{"formula": "In2Se3", "sg": "Cm", "case": "start: HSE06", "lab value": "In2Se3 (phase not stated): smallest direct gap = 1.42 eV (direct)", "xc": "G0W0 from HSE06", "lowest direct QP gap from one-shot GW starting from HSE06 [eV]": 1.72, "Eg^dir − Eg (HSE06+G0W0) [eV]": 0.22}